compound  system  theory  remark  result
the gas-phase reaction Hf(CH3O)(MeCp)2(CH3) + HOSiH2OSiH2OH → Hf(OSiH2OSiH2OH)(MeCp)2(CH3) + CH3OH  path: proton relay through the neighboring OH; second reactant: a molecular model of a pair of neighbouring silanols; surface modeled: silica  r²SCAN-D4//ωB97X-D3(BJ)  not checked against measurements; the direct proton transfer may be lower  activation enthalpy at 298 K relative to the separated reactants on the singlet surface -13.9 kJ/mol
gas-phase abstraction Co(Me-amd)2 + H → Co(CH3NC(CH3)NCH2)(Me-amd) + H2  Me-amd: N,N'-dimethylacetamidinate  PBE0-D3(BJ)//ωB97X-D3(BJ)  the same calculation in ωB97M-V missed its lab check on activation energies; spin-contaminated; part of the path wasn't followed, so the barrier may be higher  ΔH‡(298 K) relative to separated reactants on the triplet surface -31.8 kJ/mol
gas-phase proton-transfer reaction AlCl3 + PH3 → Al(PH2)Cl2 + HCl  -  PBE0-D3(BJ)//ωB97X-D3(BJ)  the same calculation in ωB97M-V missed its lab check on activation energies; the saddle lies below the separated products  activation enthalpy at 298 K relative to the separated reactants on the singlet surface 65.0 kJ/mol
O + Al(C2H5)3 → OH + Al(CH3CH)(C2H5)2 (abstraction, gas phase)  -  r²SCAN-D4//ωB97X-D3(BJ)  the same calculation in ωB97M-V missed its lab check on activation energies; the saddle lies below the separated products  ΔH‡(298 K) relative to separated reactants on the triplet surface -203.5 kJ/mol
metathesis reaction SnH(CH3)3 + AlH3 → SnH2(CH3)2 + AlH2(CH3) in the gas phase  -  PBE0-D3(BJ)//ωB97X-D3(BJ)  not checked against measurements  activation enthalpy at 298 K relative to the separated reactants on the singlet surface 11.3 kJ/mol
gas-phase conversion of SnCl2 to Sn(SiHCl2)Cl via silylation by SiH2Cl2 with release of HCl  -  CCSD(T)//ωB97X-D3(BJ)  not checked against measurements; its basis overbinds saddles with such heavy atoms, so the barrier is probably too low  activation enthalpy at 298 K relative to the separated reactants on the singlet surface 140.0 kJ/mol
H + Al(C2H5)3 → H2 + Al(CH3CH)(C2H5)2 (abstraction, gas phase)  -  PW6B95-D3(BJ)//ωB97X-D3(BJ)  the same calculation in ωB97M-V missed its lab check on activation energies  enthalpy barrier at 298 K with respect to the free reactants on the doublet potential energy surface 7.5 kJ/mol
insertion channel of the gas-phase SiHCl + SiHCl3 reaction leading to SiHCl2SiHCl2  -  PW6B95-D3(BJ)//ωB97X-D3(BJ)  the same calculation in ωB97M-V missed its lab check on activation energies  activation enthalpy at 298 K relative to the separated reactants on the singlet surface -4.9 kJ/mol